Simulation summary

* BaCaTiF7 (P21/c): r²SCAN+U Js 0.080 T
* Nb6Cr5Fe (Immm): r²SCAN Js 0.18 T, spin polarization ratio at the Fermi level -53 %